DFT results

Task: estimate the r2SCAN meta-GGA result for InAg2Gd (#225).
Answer: absorption of a small sphere in water (400 to 700 nm) 19 μm²/μm³ and absorption of a small sphere in water (700 to 1350 nm) 5.6 μm²/μm³

Q: What does r2SCAN meta-GGA give for CaLaO4B (#62)?
A: The quadrupole coupling size (La) is 75.5 MHz, the highest NQR line (La) is 16.2 MHz, the field gradient Vzz (B) is 2.70 ×10²¹ V/m², the field gradient's asymmetry (B) is 0.03, the quadrupole coupling size (B) is 2.65 MHz and the highest NQR line (B) is 1.33 MHz.

Task: estimate the r²SCAN+U result for Cu2MgMn4P6O24 (#5).
Answer: nearest neighbours (P–O) 1.50 Å, nearest neighbours (Mn–O) 1.86 Å, nearest neighbours (Cu–O) 1.91 Å and nearest neighbours (Mg–O) 1.99 Å

Q: What does r²SCAN+U+rVV10 give for CuPb2O2Cl2 (#139)?
A: The formation energy is -1.2 eV per atom.

Q: What does r2SCAN meta-GGA give for Ga3CuSc3Ge2 (#189)?
A: The states at the Fermi level per eV per atom of its element (Sc 3d) is 0.69, the states at the Fermi level per eV per atom of its element (Cu 3d) is 0.14, the states at the Fermi level per eV per atom of its element (Ga 4s) is 0.057, the states at the Fermi level per eV per atom of its element (Ga 4p) is 0.18, the states at the Fermi level per eV per atom of its element (Ge 4s) is 0.018 and the states at the Fermi level per eV per atom of its element (Ge 4p) is 0.20.

Q: What does r²SCAN+rVV10 give for Th2CeSr3As6 (#12)?
A: The theoretical least direct gap is 0.70 eV and the theoretical band gap with spin-orbit coupling is 0.58 eV.

Q: What does r²SCAN+rVV10 give for Y8Ge3Te4S (#166)?
A: The volume is 27 Å³ per atom.

Task: estimate the r2SCAN meta-GGA result for AlW2B (#194).
Answer: mean interband ε2 from 800 to 2500 nm 18